Calculated properties

r2SCAN+U+rVV10 shifted to the HSE06 gap run on Cr3SeI6Br (No. 156) finished: n_∞ = 2.64, high-frequency dielectric constant ε_∞ = 6.98, refractive index at 589 nm = 3.44, long-wavelength birefringence = 0.147, birefringence at 589 nm = 0.077, direct absorption onset at α = 1 μm⁻¹ = 1.72 eV
r2SCAN+rVV10 shifted to the HSE06 gap run on ordered AgSn0.5Ge0.5Br3 (No. 146) finished: n_∞ = 2.25, high-frequency dielectric constant ε_∞ = 5.05, refractive index at 589 nm = 2.40, long-wavelength birefringence = 0.018, birefringence at 589 nm = 0.027, Abbe number = 9.9
r2SCAN shifted to the HSE06 gap run on Y6MnSi2S14 (P3) finished: n_∞ = 2.50, high-frequency dielectric constant ε_∞ = 6.26, refractive index at 589 nm = 2.64, long-wavelength birefringence = 0.001, birefringence at 589 nm = 0.007, direct absorption onset at α = 1 μm⁻¹ = 2.69 eV
r2SCAN+rVV10 shifted to the HSE06 gap run on AuSbCl6 (No. 2) finished: n_∞ = 2.19, high-frequency dielectric constant ε_∞ = 4.78, refractive index at 589 nm = 2.99, long-wavelength birefringence = 0.594, birefringence at 589 nm = 2.213, direct absorption onset at α = 1 μm⁻¹ = 2.13 eV